DFT results

Si32P4O74 supercell representing PSG with Si/P = 8, reaction P=O + HCl → P(Cl)-OH of one molecule with one P=O bond, at one 1.45 Å bond picked for a low transition state, with the attacked P bonded to 4 O, and the double bond's O to 1 P by PBE0-D3(BJ) on r²SCAN+rVV10 geometries (remark: not checked against measurements; the glass is a bond-switching model) -> energy of the pre-reaction complex relative to the gas-phase molecule and the bare glass -0.33 eV